Simulation summary

Q: What does r²SCAN+rVV10 give for trigonal BaCa2Bi2 (space group P-3m1, trigonal)?
A: The ΔE_f is -1.13 eV atom⁻¹.